Computed values

A surface Hf atom (bonded to 6 O, and to F of the adsorbate; 1.9 Å below the adsorbate-free surface's top heavy atom) beside intact adsorbed hexafluoroacetylacetone (enol) on hydroxylated monoclinic HfO2(-111), with 2.3 terminal OH and 2.3 bridging OH per nm² (coverage 0.76 per nm²) was studied in r²SCAN ΔSCF on r²SCAN+rVV10 geometries (remark: its lab check passed, but had no case like this; its calibration, in a metal, may not carry over; at best metastable, as a reacted form is lower; a bond of the surface opens; less sure for a transition metal in a compound), where its Hf 4f7/2 binding energy (referenced to the vacuum level of the adsorbate-free surface, calibrated to one measured line) equals 21.54 eV.

A Hf atom (in C9H23HfN3; bonded to 3 N, and to 2 O of the surface) of the adsorbed product of the step O-Hf(NEtMe)3* + H → O-Hf(NEtMe)2(NMeCHMe)* + H2 (earlier: Hf(NEtMe)4 binds at O-H and loses NEtMe as HNEtMe) on (101) surface of α-cristobalite SiO2 with a single-silanol density of 4.9 nm⁻² (θ = 0.61 nm⁻²) was studied in PBEsol ΔSCF on r²SCAN+rVV10 geometries (remark: its lab check passed, but had no case like this; its calibration, in a metal, may not carry over; the product may have lower forms; less sure for a transition metal in a compound), where its Hf 4f7/2 binding energy (referenced to the vacuum level of the adsorbate-free surface, calibrated to one measured line) equals 20.34 eV.

A Hf atom (bonded to 4 Cl, and to P of the surface) of intact adsorbed HfCl4 on bare, unpassivated (110) InP (θ = 0.68 nm⁻²) was studied in HSE06 ΔSCF on r²SCAN+rVV10 geometries (remark: its lab check passed, but had no case like this; its calibration, in a metal, may not carry over; less sure, as electrons probably drifted into a level that the hole pulls down; less sure for a transition metal in a compound), where its Hf 4f7/2 binding energy (referenced to the vacuum level of the adsorbate-free surface, calibrated to one measured line) equals 21.86 eV.

Within r²SCAN ΔSCF on r²SCAN+rVV10 geometries, a Hf atom (in C11H24HfN3; bonded to 3 N and 5 C, and to O of the surface) of reacted HfCp(NMe2)3 (turned into C11H24HfN3 (with H from the slab, on O)) on TiO2(001) (anatase, hydroxylated, terminal OH at 4.7 nm⁻²) (θ = 0.78 nm⁻²) (remark: its lab check passed, but had no case like this; the real surface's full reconstruction is left out; its calibration, in a metal, may not carry over; other products may be lower; less sure for a transition metal in a compound) is found to have a Hf 4f7/2 binding energy (referenced to the vacuum level of the adsorbate-free surface, calibrated to one measured line) of 20.88 eV.

A Hf atom (in F5H5HfN3W; bonded to 3 N and F, and to 3 N of the surface) of the adsorbed product of the step Hf-N-H* + WF6 → Hf-N-WF5* + HF (earlier: HfCl4 binds at N-H and loses Cl as HCl, then NH3 replaces the grafted group's Cl with NH2, releasing HCl (three times)) on β-Si3N4(0001) (6.0 NH2/nm², 6.0 NH/nm²) (θ = 0.67 nm⁻²) was studied in PBEsol ΔSCF on r²SCAN+rVV10 geometries (remark: its lab check passed, but had no case like this; its calibration, in a metal, may not carry over; the product may have lower forms; less sure for a transition metal in a compound), where its Hf 4f7/2 binding energy (referenced to the vacuum level of the adsorbate-free surface, calibrated to one measured line) equals 19.49 eV.

A Hf atom (in Cl3Hf; bonded to 3 Cl, and to 2 N of the surface) of the adsorbed product of the step N-H* + HfCl4 → N-HfCl3* + HCl on GaN(10-10) fully covered with Ga-NH2 and N-H groups (one NH2 per top Ga, one H per top N) (θ = 1.01 nm⁻²) was studied in PBEsol ΔSCF on r²SCAN+rVV10 geometries (remark: its lab check passed, but had no case like this; its calibration, in a metal, may not carry over; the product may have lower forms; less sure for a transition metal in a compound), where its Hf 4f7/2 binding energy (referenced to the vacuum level of the adsorbate-free surface, calibrated to one measured line) equals 20.15 eV.

Within PBEsol ΔSCF on r²SCAN+rVV10 geometries, a Hf atom (bonded to 4 Cl) of gaseous hafnium tetrachloride (HfCl4) (isolated molecular species) (remark: its lab check passed, but lacked some of these elements; its calibration, in a metal, may not carry over; less sure for a transition metal in a compound) is found to have a binding energy Eb of the hafnium 4f7/2 level with respect to the vacuum level on a scale anchored to one measured peak of 23.89 eV.

A Hf atom (in Cl2Hf; bonded to 2 Cl, and to 2 O of the surface) of the adsorbed product of the step O-H* + O-HfCl3* → (O)2HfCl2* + HCl (earlier: HfCl4 binds at O-H and loses Cl as HCl) on OH/H-terminated Si(100)-(2×1) (one of each per dimer, all OH on the same side of the dimer row) (θ = 0.85 nm⁻²) was studied in r²SCAN ΔSCF on r²SCAN+rVV10 geometries (remark: its lab check passed, but had no case like this; its calibration, in a metal, may not carry over; the product may have lower forms; less sure, as electrons probably drifted into a level that the hole pulls down; less sure for a transition metal in a compound), where its Hf 4f7/2 binding energy (referenced to the vacuum level of the adsorbate-free surface, calibrated to one measured line) equals 21.52 eV.